Q: What does HSE06 on r²SCAN geometries give for an In atom (bonded to 6 O; to 5 O without the defect; 2.66 Å from the defect) at interstitial H (charge -1; as a hydroxyl; nearest metals In at 2.6 Å, In at 2.7 Å, In at 2.7 Å, In at 2.8 Å and In at 2.9 Å) in amorphous indium gallium zinc oxide with an atomic ratio of In:Ga:Zn = 2:3:1 (remark: such values missed their lab check, which had only other elements; a learned potential made the glass; it may ionize in a larger cell; metals trap two of the electrons, and in HSE06 such forms are almost never as stable as charge +1; includes a lasting rearrangement of the glass)?
A: The C_Q (e²qQ/h) of ¹¹⁵In is 177 MHz.

Task: estimate the HSE06 on r²SCAN geometries result for an In atom (bonded to 5 O; 3.85 Å from the defect) at an O vacancy with one H 2.3 Å away (charge -1; as H on metal; the missing O was bonded to 4 In; the metals nearest to the vacant site are Ga at 1.6 Å, In at 2.2 Å, In at 2.3 Å, In at 2.6 Å and In at 3.7 Å) in amorphous In-Ga-O with In:Ga = 3:1 (remark: such values missed their lab check, which had only other elements; a learned potential made the glass; it may ionize in a larger cell; metals trap two of the electrons, and in HSE06 such forms are almost never as stable as charge +1; the sign means little, as η is near 1).
Answer: C_Q (e²qQ/h) of ¹¹⁵In -245 MHz

Task: estimate the LAK on r²SCAN geometries result for an In atom (bonded to 6 O; 3.02 Å from the defect) at interstitial H (charge +1; as a hydroxyl; nearest metals In at 2.6 Å, In at 2.7 Å, In at 2.8 Å, In at 2.9 Å and In at 3.0 Å) in amorphous In-Zn-O with In:Zn = 2:1 (remark: such values missed their lab check, which had only other elements; a learned potential made the glass).
Answer: C_Q (e²qQ/h) of ¹¹⁵In 129 MHz

Q: What does DFT (r2SCAN) give for an In atom (with a share of the trapped electrons; neighbours O at 2.17, 2.21, 2.23, 2.34 and 2.37 Å; nearest metal Ga at 3.08 Å; 1.86 Å from the defect) at an O vacancy (charge 0; the missing O was bonded to 2 In and 1 Ga; nearest metals Ga at 1.5 Å, In at 1.9 Å, In at 2.4 Å, In at 3.2 Å and Ga at 3.3 Å) in amorphous In-Ga-O with In:Ga = 2:1 (remark: such values missed their lab check, which had only other elements; a learned potential made the glass)?
A: The C_Q (e²qQ/h) of ¹¹⁵In is 108 MHz and the EFG tensor asymmetry is 0.36.

Task: estimate the LAK on r²SCAN geometries result for an In atom (bonded to 5 O; 3.81 Å from the defect) at an O vacancy (charge +2; the missing O was bonded to 4 In; nearest metals In at 2.4 Å, In at 2.4 Å, In at 2.4 Å, In at 2.5 Å and In at 3.1 Å) in amorphous In2O3 (remark: such values missed their lab check, which had only other elements; a learned potential made the glass).
Answer: C_Q (e²qQ/h) of ¹¹⁵In 196 MHz

Q: What does HSE06 on r²SCAN geometries give for an In atom (bonded to 6 O; 3.64 Å from the defect) at an O vacancy (charge +2; the missing O was bonded to 2 In and 2 Zn; nearest metals Zn at 1.9 Å, In at 1.9 Å, Zn at 2.0 Å, In at 2.5 Å and Zn at 3.0 Å) in amorphous In-Zn oxide (In:Zn = 1:2) (remark: such values missed their lab check, which had only other elements; a learned potential made the glass)?
A: The C_Q (e²qQ/h) of ¹¹⁵In is 179 MHz.

Q: What does LAK on r²SCAN geometries give for an In atom (bonded to 5 O; 3.22 Å from the defect) at interstitial H (charge -1; as H on metal; nearest metals In at 1.9 Å, In at 2.0 Å, In at 2.8 Å, Zn at 3.0 Å and In at 3.2 Å) in amorphous In-Zn-O with In:Zn = 5:1 (remark: such values missed their lab check, which had only other elements; a learned potential made the glass; usually not the lowest form at this charge; includes a lasting rearrangement of the glass)?
A: The C_Q (e²qQ/h) of ¹¹⁵In is -268 MHz.

Task: estimate the LAK on r²SCAN geometries result for an In atom (bonded to 5 O; 3.84 Å from the defect) at an O vacancy (charge +2; the missing O was bonded to 1 In, 1 Ga and 1 Zn; nearest metals In at 2.1 Å, Ga at 2.1 Å, Zn at 2.4 Å, In at 3.2 Å and Ga at 3.3 Å) in amorphous indium gallium zinc oxide with an atomic ratio of In:Ga:Zn = 3:1:1 (remark: such values missed their lab check, which had only other elements; a learned potential made the glass).
Answer: C_Q (e²qQ/h) of ¹¹⁵In -119 MHz

Q: What does HSE06 on r²SCAN geometries give for an In atom (bonded to 6 O; 3.58 Å from the defect) at interstitial H (charge -1; as H on metal; nearest metals Ga at 1.8 Å, In at 1.9 Å, Ga at 2.8 Å, Ga at 3.0 Å and Zn at 3.2 Å) in amorphous indium gallium zinc oxide with an atomic ratio of In:Ga:Zn = 1:4:1 (remark: such values missed their lab check, which had only other elements; a learned potential made the glass; usually not the lowest form at this charge)?
A: The C_Q (e²qQ/h) of ¹¹⁵In is 188 MHz.

Task: estimate the DFT (r2SCAN) result for an In atom (bonded to 5 O at 2.03 to 2.28 Å) in amorphous In-Ga-Zn oxide (In:Ga:Zn = 3:2:1) (defect-free, quenched sample 8) (remark: such values missed their lab check, which had only other elements; a learned potential made the glass).
Answer: C_Q (e²qQ/h) of ¹¹⁵In 256 MHz and EFG tensor asymmetry 0.46

Task: estimate the DFT (r2SCAN) result for an In atom (bonded to 6 O; 3.82 Å from the defect) at an O vacancy holding one H (charge -1; as H on metal; the missing O was bonded to 4 In; nearest metals In at 1.6 Å, In at 2.0 Å, In at 2.3 Å, In at 2.7 Å and In at 3.8 Å) in amorphous indium gallium zinc oxide with an atomic ratio of In:Ga:Zn = 4:1:1 (remark: such values missed their lab check, which had only other elements; a learned potential made the glass; it may ionize in a larger cell; metals trap two of the electrons, and in HSE06 such forms are almost never as stable as charge +1; the sign means little, as η is near 1).
Answer: C_Q (e²qQ/h) of ¹¹⁵In 192 MHz and EFG tensor asymmetry 0.91

Q: What does DFT (r2SCAN) give for an In atom (with a share of the trapped electrons; neighbours O at 2.21, 2.21, 2.24 and 2.50 Å; H at 2.03 Å; nearest metal Ga at 2.71 Å; 1.71 Å from the defect) at an O vacancy with one H 2.1 Å away (charge -1; as H on metal; the missing O was bonded to 1 In and 2 Ga; the metals nearest to the vacant site are Ga at 1.4 Å, In at 1.7 Å, Ga at 2.5 Å, Ga at 3.4 Å and Ga at 3.4 Å) in amorphous In-Ga oxide (In:Ga = 1:1) (remark: such values missed their lab check, which had only other elements; a learned potential made the glass; the structure isn't a minimum in HSE06; metals trap two of the electrons, and in HSE06 such forms are almost never as stable as charge +1)?
A: The C_Q (e²qQ/h) of ¹¹⁵In is -246 MHz and the EFG tensor asymmetry is 0.80.